Relaxed structures from a DFT study of Al on Si's site at the C core of the basal 90° Shockley partial in SiC (P63mc)

They can include metastable forms and reference structures, such as a clean host or a free molecule. Learned potentials proposed many of the starting structures, and made any amorphous part.

The defect in the dipole's cell (AlC448Si447, net moment 1 μB), relaxed in r2SCAN:
896
Lattice="19.5304 -20.1947 -1.4829 17.7455 20.1947 1.5496 0 0 12.3107" pbc="T T T"
C 7.021 -2.975 -0.074
Si 5.34 -2.254 -0.094
C 19.105 -17.969 -0.035
Si 20.903 -17.344 -0.035
C 20.985 -15.45 -0.011
C 15.69 -15.425 -0.015
Si 17.463 -14.802 -0.009
Si 22.777 -14.825 -0.004
C 17.5 -12.908 0.013
C 22.815 -12.92 0.022
Si 15.737 -12.277 0.014
Si 21.042 -12.286 0.021
Si 26.389 -12.308 0.045
C 10.429 -10.418 0.025
C 15.736 -10.398 0.033
C 21.052 -10.39 0.04
Si 13.963 -9.781 0.033
Si 19.272 -9.76 0.04
Si 24.619 -9.745 0.049
C 8.648 -7.956 0.007
Si 10.421 -7.362 0.039
C 31.814 -5.314 0.027
Si 6.94 -4.856 -0.027
Si 28.179 -4.573 0.036
C 33.737 -2.81 -0.008
C 28.17 -2.6 0.001
Si 31.969 -2.149 -0.023
C 26.399 -10.391 0.051
C 13.941 -7.902 0.052
C 19.25 -7.864 0.06
C 24.615 -7.828 0.064
C 29.973 -7.82 0.051
Si 15.697 -7.261 0.059
Si 21.022 -7.23 0.066
Si 26.399 -7.174 0.066
C 10.412 -5.514 0.063
C 15.645 -5.379 0.083
C 20.968 -5.339 0.087
C 26.383 -5.254 0.08
Si 12.142 -4.827 0.082
Si 17.392 -4.729 0.089
Si 22.737 -4.692 0.095
C 12.087 -2.946 0.125
C 17.279 -2.837 0.112
C 22.62 -2.799 0.124
Si 10.323 -2.445 0.146
Si 15.483 -2.221 0.122
Si 20.792 -2.187 0.118
Si 26.224 -2.075 0.132
C 15.266 -0.335 0.14
C 20.576 -0.304 0.137
Si 18.769 0.322 0.126
Si 13.436 0.274 0.194
Si 24.046 0.369 0.195
C 25.841 -0.22 0.3
C 9.822 -0.631 0.369
C 8.382 -0.575 1.094
C 29.622 -0.194 1.302
C 2.937 -0.318 1.413
Si 4.764 0.297 1.37
Si 31.412 0.386 1.424
C 4.941 2.186 1.431
Si 6.78 2.772 1.439
Si 18.246 -17.333 1.506
C 23.658 -15.47 1.531
C 18.329 -15.441 1.527
Si 14.834 -14.778 1.527
Si 20.111 -14.812 1.532
C 14.857 -12.895 1.549
Si 7.768 -7.355 1.541
C 7.782 -5.498 1.526
C 4.441 -2.876 1.452
C 31 -2.757 1.529
Si 7.904 -2.41 1.461
Si 2.716 -2.214 1.453
Si 34.671 -2.184 1.525
Si 29.209 -2.05 1.499
C 34.882 -0.291 1.488
Si 36.686 0.334 1.5
C 31.587 2.275 1.497
Si 33.361 2.882 1.511
Si 28.167 3.02 1.525
C 6.822 4.68 1.494
C 28.179 4.867 1.54
Si 29.949 5.449 1.538
C 12.207 9.784 1.55
Si 10.43 10.444 1.543
C 15.801 12.312 1.53
C 21.101 12.283 1.535
Si 17.585 12.932 1.528
Si 22.873 12.885 1.537
Si 12.243 12.978 1.528
C 17.646 14.825 1.506
C 22.912 14.764 1.515
Si 14.1 15.487 1.503
Si 19.436 15.452 1.503
C 19.557 17.35 1.472
Si 17.813 17.996 1.471
C 20.152 -12.913 1.555
C 25.489 -12.942 1.577
Si 13.092 -12.274 1.551
Si 18.383 -12.283 1.555
Si 23.713 -12.293 1.567
C 13.088 -10.408 1.568
C 18.389 -10.395 1.575
C 23.725 -10.387 1.583
Si 11.313 -9.81 1.567
Si 16.614 -9.766 1.576
Si 21.942 -9.754 1.583
Si 27.291 -9.742 1.594
C 11.302 -7.949 1.579
C 16.588 -7.877 1.596
C 21.928 -7.85 1.601
C 27.296 -7.815 1.601
Si 13.054 -7.3 1.594
Si 18.351 -7.243 1.602
Si 23.706 -7.208 1.607
Si 29.08 -7.167 1.589
C 13.018 -5.427 1.62
C 18.294 -5.356 1.624
C 23.665 -5.309 1.627
C 29.093 -5.233 1.576
Si 9.547 -4.926 1.608
Si 14.755 -4.757 1.627
Si 20.053 -4.714 1.63
Si 30.925 -4.657 1.563
Si 25.445 -4.644 1.63
C 10.489 2.183 1.62
C 15.936 2.201 1.645
C 21.248 2.229 1.645
C 26.431 2.389 1.638
Si 12.285 2.784 1.633
Si 17.698 2.836 1.637
Si 22.986 2.876 1.645
C 12.242 4.691 1.599
C 17.614 4.726 1.609
C 22.921 4.76 1.61
Si 8.629 5.3 1.558
Si 14.021 5.339 1.6
Si 19.378 5.364 1.606
Si 24.663 5.429 1.596
C 8.636 7.23 1.553
C 13.994 7.247 1.577
C 19.339 7.257 1.583
C 24.642 7.299 1.578
C 29.954 7.318 1.559
Si 12.206 7.871 1.568
Si 17.558 7.88 1.578
Si 22.868 7.892 1.58
Si 28.18 7.919 1.563
C 17.551 9.772 1.557
C 22.856 9.764 1.564
Si 15.777 10.409 1.55
Si 21.089 10.396 1.557
Si 26.397 10.376 1.567
C 9.569 -3.096 1.675
C 14.656 -2.872 1.657
C 19.933 -2.821 1.654
C 25.351 -2.745 1.668
Si 12.875 -2.266 1.675
Si 18.124 -2.202 1.653
Si 23.486 -2.156 1.668
C 12.621 -0.415 1.726
C 17.92 -0.317 1.667
C 23.218 -0.279 1.72
Si 16.105 0.307 1.675
Si 21.417 0.338 1.68
Si 26.623 0.544 1.882
Al 10.665 0.232 1.955
Si 7.484 0.214 2.781
Si 28.833 0.548 2.805
C 5.621 -0.36 2.879
C 19.105 -17.97 3.043
Si 20.902 -17.345 3.043
C 7.012 -2.986 3.002
Si 5.335 -2.257 2.98
C 32.239 -0.262 2.976
Si 2.075 0.322 2.96
Si 34.038 0.349 3.021
C 7.686 2.106 2.969
C 2.243 2.213 2.982
C 34.207 2.239 3.047
C 29.009 2.394 3.042
Si 4.057 2.828 2.978
Si 30.768 2.943 3.044
Si 5.932 5.335 3.034
C 14.977 14.843 3.045
C 20.291 14.807 3.046
Si 22.072 15.421 3.044
Si 16.78 15.466 3.041
C 16.897 17.364 3.015
C 20.985 -15.451 3.067
C 15.69 -15.425 3.063
Si 17.463 -14.802 3.069
Si 22.777 -14.826 3.074
C 17.5 -12.909 3.09
C 22.815 -12.92 3.1
Si 15.737 -12.277 3.092
Si 21.042 -12.286 3.098
Si 26.389 -12.309 3.123
C 10.429 -10.419 3.102
C 15.736 -10.398 3.111
C 21.052 -10.391 3.117
C 26.399 -10.392 3.129
Si 13.963 -9.781 3.111
Si 19.272 -9.76 3.118
Si 24.619 -9.745 3.127
C 8.648 -7.956 3.086
C 13.941 -7.902 3.13
C 19.25 -7.864 3.138
C 24.615 -7.828 3.142
C 29.974 -7.821 3.129
Si 10.421 -7.362 3.118
Si 15.696 -7.261 3.138
Si 21.022 -7.23 3.143
Si 26.399 -7.175 3.144
C 10.412 -5.515 3.145
C 31.814 -5.314 3.104
Si 6.935 -4.861 3.05
Si 28.179 -4.573 3.113
C 33.738 -2.81 3.07
C 28.17 -2.6 3.078
Si 31.969 -2.149 3.054
Si 9.549 2.715 3.124
C 9.522 4.648 3.122
C 14.933 4.71 3.145
C 20.275 4.737 3.15
C 25.545 4.83 3.136
C 30.813 4.816 3.072
Si 11.32 5.305 3.128
Si 16.707 5.352 3.143
Si 22.029 5.38 3.145
Si 27.3 5.464 3.09
C 11.311 7.229 3.109
C 16.671 7.252 3.12
C 21.995 7.266 3.122
C 27.295 7.325 3.1
Si 9.531 7.872 3.094
Si 14.885 7.876 3.113
Si 20.219 7.882 3.119
Si 25.519 7.91 3.113
C 9.537 9.795 3.083
C 14.883 9.776 3.093
C 20.207 9.767 3.099
C 25.511 9.77 3.107
Si 13.106 10.42 3.086
Si 18.438 10.403 3.092
Si 23.738 10.383 3.1
C 13.127 12.332 3.069
C 18.458 12.3 3.07
C 23.74 12.257 3.081
Si 14.921 12.946 3.065
Si 20.235 12.917 3.07
C 15.644 -5.379 3.163
C 20.967 -5.339 3.165
C 26.383 -5.254 3.158
Si 12.136 -4.816 3.163
Si 17.391 -4.728 3.167
Si 22.737 -4.692 3.172
C 12.077 -2.93 3.209
C 17.276 -2.836 3.191
C 22.62 -2.799 3.202
Si 15.479 -2.221 3.197
Si 20.791 -2.187 3.196
Si 26.224 -2.075 3.21
C 15.253 -0.336 3.223
C 20.575 -0.304 3.215
Si 18.768 0.322 3.204
C 13.233 2.168 3.185
C 18.604 2.215 3.18
C 23.866 2.26 3.19
Si 15.01 2.815 3.176
Si 20.355 2.85 3.178
Si 25.57 2.969 3.175
Si 10.311 -2.394 3.254
Si 13.412 0.271 3.252
Si 24.046 0.369 3.272
C 25.841 -0.22 3.378
C 9.823 -0.594 3.608
C 8.287 -0.584 4.202
C 29.623 -0.194 4.38
Si 4.757 0.293 4.449
C 4.437 -2.877 4.529
Si 7.879 -2.411 4.541
Si 2.714 -2.215 4.531
C 2.932 -0.319 4.491
Si 31.413 0.386 4.502
C 4.938 2.184 4.509
Si 6.778 2.769 4.52
C 19.557 17.349 4.549
Si 17.812 17.996 4.548
C 18.01 19.892 4.521
Si 18.246 -17.333 4.584
C 23.657 -15.47 4.609
C 18.329 -15.442 4.604
Si 14.834 -14.778 4.605
Si 20.111 -14.812 4.609
C 14.857 -12.895 4.627
C 20.152 -12.913 4.632
Si 13.092 -12.274 4.629
Si 18.383 -12.283 4.633
Si 23.713 -12.293 4.645
C 13.088 -10.408 4.646
Si 11.314 -9.81 4.645
Si 7.766 -7.357 4.619
C 7.776 -5.503 4.604
Si 30.925 -4.658 4.64
C 31 -2.757 4.607
Si 34.671 -2.184 4.602
Si 29.209 -2.05 4.577
C 34.882 -0.291 4.565
Si 36.685 0.334 4.578
C 31.588 2.275 4.575
Si 33.361 2.881 4.588
Si 28.167 3.02 4.602
C 6.82 4.678 4.572
C 28.179 4.867 4.618
Si 8.626 5.298 4.639
Si 29.949 5.449 4.616
C 8.635 7.229 4.634
C 29.954 7.318 4.636
Si 12.204 7.869 4.646
Si 28.18 7.919 4.64
C 12.207 9.783 4.628
C 17.551 9.771 4.634
C 22.856 9.764 4.641
Si 10.43 10.443 4.621
Si 15.777 10.409 4.628
Si 21.088 10.395 4.634
Si 26.397 10.376 4.645
C 15.801 12.312 4.608
C 21.099 12.282 4.613
Si 17.585 12.932 4.605
Si 22.871 12.883 4.615
Si 12.243 12.978 4.605
C 17.646 14.825 4.584
C 22.908 14.761 4.592
Si 14.1 15.487 4.58
Si 19.436 15.451 4.58
C 25.488 -12.943 4.654
C 18.389 -10.395 4.653
C 23.725 -10.388 4.661
Si 16.614 -9.766 4.654
Si 21.942 -9.754 4.661
Si 27.292 -9.743 4.671
C 11.302 -7.949 4.657
C 16.588 -7.877 4.674
C 21.928 -7.85 4.679
C 27.296 -7.815 4.679
Si 13.053 -7.299 4.67
Si 18.352 -7.243 4.68
Si 23.706 -7.208 4.684
Si 29.08 -7.167 4.667
C 13.017 -5.425 4.697
C 18.294 -5.356 4.702
C 23.665 -5.309 4.705
C 29.093 -5.233 4.654
Si 9.54 -4.927 4.686
Si 14.751 -4.753 4.705
Si 20.053 -4.713 4.708
Si 25.445 -4.644 4.708
C 14.649 -2.86 4.736
C 19.933 -2.821 4.732
C 25.351 -2.745 4.746
Si 18.123 -2.201 4.731
Si 23.486 -2.156 4.746
C 17.917 -0.316 4.744
C 10.508 2.092 4.723
C 15.933 2.202 4.721
C 21.248 2.229 4.722
C 26.431 2.389 4.715
Si 12.3 2.77 4.717
Si 17.697 2.836 4.714
Si 22.986 2.876 4.722
C 12.236 4.676 4.677
C 17.613 4.726 4.687
C 22.92 4.76 4.688
Si 14.019 5.333 4.677
Si 19.378 5.364 4.684
Si 24.663 5.429 4.674
C 13.992 7.242 4.654
C 19.339 7.257 4.661
C 24.643 7.299 4.656
Si 17.558 7.879 4.655
Si 22.868 7.892 4.657
C 9.547 -3.103 4.756
Si 12.864 -2.259 4.754
C 12.569 -0.376 4.83
C 23.218 -0.279 4.797
Si 16.101 0.309 4.753
Si 21.417 0.338 4.758
Si 10.692 0.185 4.978
Si 26.624 0.544 4.96
Si 7.477 0.199 5.837
Si 28.833 0.548 5.883
C 5.612 -0.363 5.961
Si 2.073 0.321 6.039
C 7.683 2.101 6.047
C 19.105 -17.97 6.121
Si 20.903 -17.345 6.121
C 20.985 -15.451 6.145
C 15.69 -15.425 6.14
Si 17.463 -14.802 6.146
Si 6.932 -4.862 6.13
C 7.002 -2.991 6.086
C 33.738 -2.81 6.148
Si 5.328 -2.258 6.06
Si 31.969 -2.149 6.132
C 32.24 -0.262 6.054
Si 34.038 0.349 6.099
C 2.242 2.213 6.06
C 34.207 2.239 6.125
C 29.009 2.394 6.119
Si 4.056 2.828 6.056
Si 30.768 2.943 6.121
C 30.813 4.815 6.149
Si 5.93 5.335 6.112
C 13.127 12.332 6.147
C 18.458 12.299 6.148
Si 14.921 12.946 6.143
Si 20.234 12.917 6.147
C 14.977 14.843 6.123
C 20.289 14.806 6.124
Si 22.07 15.419 6.122
Si 16.779 15.466 6.119
C 16.897 17.364 6.093
Si 22.777 -14.826 6.152
C 17.5 -12.909 6.168
C 22.815 -12.92 6.178
Si 15.737 -12.277 6.169
Si 21.042 -12.286 6.176
Si 26.389 -12.311 6.2
C 10.429 -10.419 6.18
C 15.736 -10.398 6.188
C 21.052 -10.391 6.195
C 26.399 -10.393 6.206
Si 13.963 -9.78 6.188
Si 19.272 -9.76 6.196
Si 24.619 -9.745 6.204
C 8.648 -7.956 6.163
C 13.941 -7.902 6.207
C 19.25 -7.864 6.215
C 24.616 -7.828 6.22
C 29.974 -7.82 6.206
Si 10.421 -7.362 6.196
Si 15.696 -7.259 6.215
Si 21.022 -7.23 6.221
Si 26.399 -7.175 6.221
C 10.412 -5.514 6.221
C 15.644 -5.376 6.239
C 20.968 -5.339 6.242
C 26.383 -5.254 6.235
C 31.814 -5.314 6.182
Si 12.137 -4.819 6.239
Si 17.391 -4.728 6.245
Si 22.737 -4.692 6.25
Si 28.179 -4.573 6.191
C 28.17 -2.6 6.156
Si 9.544 2.695 6.213
C 9.526 4.631 6.195
C 14.934 4.711 6.223
C 20.275 4.737 6.227
C 25.545 4.831 6.213
Si 11.32 5.299 6.207
Si 16.708 5.353 6.22
Si 22.03 5.38 6.222
Si 27.3 5.464 6.168
C 11.31 7.224 6.186
C 16.671 7.253 6.197
C 21.995 7.266 6.2
C 27.295 7.324 6.178
Si 9.531 7.871 6.172
Si 14.884 7.874 6.19
Si 20.219 7.882 6.196
Si 25.519 7.91 6.191
C 9.538 9.794 6.16
C 14.883 9.774 6.17
C 20.207 9.766 6.176
C 25.511 9.77 6.185
Si 13.106 10.42 6.164
Si 18.438 10.403 6.17
Si 23.737 10.382 6.177
C 23.738 12.255 6.159
C 12.08 -2.933 6.286
C 17.275 -2.835 6.268
C 22.62 -2.799 6.28
Si 10.315 -2.407 6.314
Si 15.479 -2.219 6.276
Si 20.791 -2.187 6.273
Si 26.225 -2.074 6.287
C 15.251 -0.334 6.302
C 20.575 -0.304 6.292
Si 13.423 0.281 6.342
Si 18.767 0.323 6.281
Si 24.047 0.369 6.35
C 13.243 2.173 6.271
C 18.603 2.215 6.257
C 23.866 2.26 6.267
Si 15.017 2.819 6.256
Si 20.355 2.85 6.255
Si 25.57 2.969 6.252
C 25.841 -0.22 6.455
C 9.886 -0.573 6.629
C 8.302 -0.562 7.267
C 29.623 -0.194 7.457
Si 4.756 0.293 7.525
C 4.434 -2.878 7.609
Si 7.887 -2.397 7.605
Si 2.712 -2.214 7.61
C 2.931 -0.318 7.57
C 34.883 -0.291 7.644
Si 31.413 0.386 7.579
C 4.938 2.184 7.587
Si 6.778 2.77 7.594
C 6.82 4.679 7.649
C 19.556 17.349 7.627
Si 17.812 17.996 7.626
C 18.009 19.892 7.599
Si 18.246 -17.333 7.662
C 23.658 -15.47 7.687
C 18.329 -15.441 7.682
Si 14.834 -14.778 7.683
Si 20.111 -14.812 7.687
C 14.858 -12.895 7.704
C 20.152 -12.913 7.71
C 25.488 -12.942 7.731
Si 13.092 -12.274 7.706
Si 18.383 -12.283 7.711
Si 23.712 -12.293 7.722
C 13.089 -10.408 7.723
C 18.389 -10.394 7.73
C 23.725 -10.387 7.739
Si 11.314 -9.81 7.722
Si 16.614 -9.765 7.731
Si 21.942 -9.753 7.738
Si 27.291 -9.743 7.749
C 11.303 -7.95 7.733
Si 7.767 -7.355 7.696
Si 13.054 -7.3 7.748
Si 29.08 -7.167 7.744
C 7.779 -5.5 7.681
C 29.093 -5.233 7.732
Si 30.925 -4.658 7.718
C 31 -2.757 7.684
Si 34.672 -2.184 7.681
Si 29.209 -2.05 7.655
Si 36.687 0.333 7.657
C 31.588 2.275 7.653
Si 33.361 2.881 7.666
Si 28.166 3.02 7.68
C 28.179 4.867 7.696
Si 8.627 5.292 7.714
Si 29.949 5.449 7.694
C 8.636 7.224 7.709
C 13.992 7.242 7.732
C 19.339 7.257 7.738
C 24.643 7.299 7.733
C 29.954 7.318 7.714
Si 12.204 7.868 7.723
Si 17.558 7.88 7.733
Si 22.868 7.892 7.735
Si 28.18 7.919 7.718
C 12.207 9.782 7.705
C 17.551 9.771 7.712
C 22.856 9.764 7.719
Si 10.431 10.444 7.698
Si 15.777 10.409 7.705
Si 21.088 10.395 7.712
Si 26.397 10.376 7.722
C 15.8 12.311 7.685
C 21.099 12.281 7.691
Si 17.585 12.932 7.683
Si 22.87 12.883 7.693
Si 12.243 12.978 7.683
C 17.645 14.825 7.662
C 22.906 14.759 7.67
Si 14.1 15.487 7.658
Si 19.435 15.451 7.658
C 16.588 -7.876 7.751
C 21.928 -7.85 7.757
C 27.296 -7.815 7.756
Si 18.352 -7.243 7.757
Si 23.706 -7.208 7.762
C 13.018 -5.426 7.774
C 18.294 -5.355 7.779
C 23.665 -5.309 7.782
Si 9.542 -4.921 7.76
Si 14.752 -4.753 7.783
Si 20.053 -4.713 7.785
Si 25.445 -4.644 7.786
C 9.555 -3.09 7.827
C 14.65 -2.86 7.814
C 19.933 -2.821 7.809
C 25.351 -2.745 7.823
Si 12.866 -2.26 7.833
Si 18.124 -2.201 7.808
Si 23.486 -2.156 7.823
C 17.919 -0.316 7.821
Si 16.104 0.309 7.832
Si 21.418 0.338 7.835
C 10.51 2.088 7.804
C 15.937 2.203 7.8
C 21.248 2.229 7.799
C 26.431 2.389 7.793
Si 12.305 2.772 7.798
Si 17.7 2.837 7.792
Si 22.986 2.876 7.8
C 12.237 4.676 7.756
C 17.614 4.726 7.765
C 22.921 4.76 7.765
Si 14.021 5.333 7.756
Si 19.378 5.364 7.761
Si 24.663 5.429 7.751
C 12.577 -0.376 7.914
C 23.219 -0.279 7.875
Si 26.623 0.544 8.037
Si 10.71 0.19 8.053
Si 7.49 0.208 8.902
C 5.62 -0.36 9.034
Si 28.833 0.548 8.961
Si 5.332 -2.255 9.134
C 32.239 -0.262 9.132
Si 2.078 0.322 9.118
C 7.686 2.107 9.124
C 2.243 2.213 9.139
Si 4.057 2.827 9.134
C 19.105 -17.969 9.198
Si 20.902 -17.344 9.199
C 20.985 -15.451 9.222
C 15.69 -15.425 9.218
Si 17.463 -14.802 9.224
Si 22.777 -14.825 9.229
C 17.5 -12.909 9.246
Si 15.737 -12.277 9.247
C 8.648 -7.956 9.241
Si 6.934 -4.857 9.204
C 7.008 -2.983 9.156
C 33.738 -2.81 9.225
C 28.17 -2.6 9.234
Si 31.969 -2.149 9.21
Si 34.038 0.349 9.177
C 34.207 2.239 9.203
C 29.009 2.394 9.197
Si 30.768 2.943 9.199
C 30.813 4.815 9.227
Si 5.93 5.336 9.189
Si 27.3 5.464 9.246
Si 9.531 7.873 9.247
C 9.538 9.795 9.237
C 14.883 9.775 9.248
Si 13.106 10.42 9.241
Si 18.438 10.403 9.247
C 13.128 12.332 9.224
C 18.457 12.299 9.226
C 23.739 12.256 9.237
Si 14.921 12.946 9.221
Si 20.234 12.917 9.225
C 14.977 14.843 9.201
C 20.289 14.806 9.202
Si 22.069 15.419 9.2
Si 16.78 15.466 9.197
C 16.898 17.364 9.171
C 22.815 -12.92 9.255
Si 21.042 -12.286 9.254
Si 26.388 -12.308 9.277
C 10.429 -10.419 9.258
C 15.736 -10.398 9.266
C 21.052 -10.39 9.273
C 26.398 -10.391 9.284
Si 13.963 -9.781 9.266
Si 19.272 -9.76 9.273
Si 24.619 -9.744 9.282
C 13.942 -7.903 9.284
C 19.25 -7.864 9.293
C 24.615 -7.828 9.297
C 29.974 -7.82 9.284
Si 10.421 -7.363 9.271
Si 15.696 -7.26 9.293
Si 21.022 -7.23 9.299
Si 26.399 -7.174 9.299
C 10.413 -5.515 9.294
C 15.644 -5.376 9.317
C 20.968 -5.339 9.32
C 26.383 -5.254 9.313
C 31.814 -5.314 9.26
Si 12.139 -4.822 9.317
Si 17.392 -4.728 9.322
Si 22.737 -4.692 9.327
Si 28.179 -4.573 9.269
C 17.277 -2.835 9.345
C 13.246 2.173 9.349
C 18.605 2.215 9.335
C 23.866 2.259 9.345
Si 9.546 2.699 9.293
Si 15.02 2.82 9.335
Si 20.356 2.851 9.333
Si 25.569 2.969 9.33
C 9.527 4.633 9.271
C 14.936 4.712 9.301
C 20.275 4.737 9.305
C 25.545 4.83 9.291
Si 11.321 5.301 9.285
Si 16.709 5.354 9.298
Si 22.03 5.38 9.3
C 11.31 7.226 9.264
C 16.671 7.253 9.275
C 21.995 7.266 9.277
C 27.295 7.324 9.255
Si 14.885 7.875 9.268
Si 20.219 7.882 9.274
Si 25.519 7.91 9.268
C 20.207 9.766 9.254
C 25.511 9.77 9.262
Si 23.737 10.383 9.255
C 12.083 -2.935 9.363
C 22.62 -2.799 9.357
Si 10.321 -2.41 9.391
Si 15.481 -2.219 9.354
Si 20.792 -2.187 9.351
Si 26.225 -2.074 9.365
C 15.256 -0.334 9.38
C 20.576 -0.304 9.369
Si 13.431 0.281 9.424
Si 18.77 0.323 9.358
Si 24.046 0.369 9.428
C 25.841 -0.22 9.533
C 9.89 -0.575 9.704
C 8.309 -0.557 10.33
C 29.622 -0.194 10.535
Si 4.773 0.295 10.603
Si 18.246 -17.332 10.739
C 4.442 -2.875 10.689
Si 7.89 -2.393 10.676
Si 2.717 -2.214 10.689
Si 29.209 -2.05 10.732
C 2.942 -0.318 10.651
C 34.882 -0.291 10.721
Si 36.686 0.334 10.734
Si 31.413 0.386 10.657
C 4.943 2.185 10.665
C 31.587 2.275 10.73
Si 6.781 2.776 10.67
Si 33.361 2.882 10.744
C 6.821 4.683 10.726
C 17.646 14.825 10.74
C 22.908 14.762 10.748
Si 14.1 15.487 10.736
Si 19.436 15.452 10.736
C 19.557 17.35 10.707
Si 17.813 17.996 10.705
C 18.011 19.892 10.679
C 23.658 -15.469 10.764
C 18.329 -15.441 10.76
Si 14.834 -14.778 10.76
Si 20.111 -14.811 10.765
C 14.858 -12.895 10.782
C 20.152 -12.913 10.788
C 25.489 -12.941 10.809
Si 13.092 -12.274 10.784
Si 18.383 -12.283 10.788
Si 23.713 -12.293 10.8
C 13.088 -10.408 10.801
C 18.389 -10.395 10.808
C 23.725 -10.387 10.816
Si 11.314 -9.81 10.799
Si 16.614 -9.766 10.809
Si 21.942 -9.753 10.816
Si 27.291 -9.742 10.827
C 11.303 -7.949 10.811
C 16.588 -7.877 10.828
C 21.928 -7.85 10.834
C 27.296 -7.814 10.834
Si 7.766 -7.356 10.773
Si 13.055 -7.302 10.825
Si 18.352 -7.243 10.835
Si 23.706 -7.208 10.84
Si 29.08 -7.167 10.822
C 7.777 -5.501 10.757
C 13.02 -5.429 10.85
C 29.093 -5.233 10.809
Si 9.541 -4.931 10.833
Si 30.925 -4.657 10.796
C 31 -2.757 10.762
Si 34.671 -2.184 10.758
Si 28.166 3.02 10.758
C 12.238 4.679 10.834
C 17.615 4.727 10.842
C 22.921 4.76 10.843
C 28.179 4.867 10.773
Si 8.627 5.303 10.789
Si 14.022 5.335 10.834
Si 19.379 5.365 10.839
Si 24.663 5.429 10.829
Si 29.949 5.449 10.771
C 8.635 7.232 10.783
C 13.992 7.244 10.81
C 19.339 7.258 10.816
C 24.642 7.299 10.811
C 29.954 7.318 10.792
Si 12.205 7.87 10.8
Si 17.559 7.88 10.811
Si 22.868 7.892 10.813
Si 28.18 7.918 10.796
C 12.207 9.784 10.782
C 17.551 9.772 10.79
C 22.856 9.764 10.797
Si 10.43 10.444 10.775
Si 15.777 10.409 10.783
Si 21.088 10.395 10.79
Si 26.397 10.376 10.8
C 15.801 12.312 10.763
C 21.099 12.282 10.768
Si 17.585 12.932 10.761
Si 22.871 12.884 10.77
Si 12.243 12.978 10.761
C 18.295 -5.356 10.857
C 23.665 -5.309 10.86
Si 14.753 -4.754 10.86
Si 20.053 -4.714 10.863
Si 25.445 -4.644 10.863
C 9.552 -3.104 10.892
C 14.652 -2.861 10.89
C 19.934 -2.821 10.886
C 25.351 -2.745 10.901
Si 12.869 -2.263 10.91
Si 18.126 -2.202 10.886
Si 23.486 -2.156 10.901
C 17.924 -0.316 10.897
Si 16.111 0.309 10.909
Si 21.418 0.338 10.913
C 10.512 2.097 10.881
C 15.938 2.203 10.879
C 21.248 2.229 10.878
C 26.431 2.389 10.871
Si 12.308 2.776 10.878
Si 17.7 2.837 10.87
Si 22.986 2.876 10.878
C 12.58 -0.377 10.988
C 23.218 -0.279 10.953
Si 10.725 0.205 11.125
Si 26.623 0.544 11.115
Si 7.522 0.233 11.972
Si 28.833 0.548 12.038
C 5.646 -0.359 12.123
C 32.239 -0.262 12.21
Si 2.077 0.323 12.194
C 7.694 2.119 12.201
C 2.243 2.214 12.216
Si 4.057 2.829 12.211
C 16.897 17.364 12.249
Si 34.037 0.35 12.255
C 34.207 2.239 12.281
C 29.009 2.394 12.275
Si 30.768 2.943 12.277
C 9.524 4.657 12.338
C 30.813 4.816 12.305
Si 5.932 5.337 12.267
Si 27.3 5.464 12.324
C 11.312 7.232 12.34
C 27.295 7.324 12.333
Si 9.531 7.874 12.325
Si 14.886 7.876 12.346
Si 25.519 7.91 12.346
C 9.537 9.796 12.315
C 14.883 9.776 12.325
C 20.207 9.767 12.332
C 25.511 9.77 12.34
Si 13.106 10.421 12.319
Si 18.438 10.404 12.325
Si 23.737 10.383 12.333
C 13.127 12.332 12.302
C 18.458 12.3 12.304
C 23.738 12.256 12.314
Si 14.921 12.946 12.298
Si 20.235 12.918 12.303
C 14.977 14.843 12.278
C 20.291 14.808 12.28
Si 22.072 15.421 12.278
Si 16.78 15.466 12.274
C 13.244 2.172 12.427
C 18.604 2.215 12.414
C 23.866 2.26 12.423
Si 9.555 2.732 12.374
Si 15.016 2.819 12.413
Si 20.356 2.85 12.411
Si 25.57 2.969 12.408
C 14.936 4.713 12.379
C 20.275 4.737 12.383
C 25.545 4.83 12.369
Si 11.322 5.31 12.362
Si 16.709 5.354 12.376
Si 22.03 5.38 12.378
C 16.672 7.253 12.352
C 21.995 7.266 12.355
Si 20.219 7.882 12.352
C 18.011 19.892 13.755
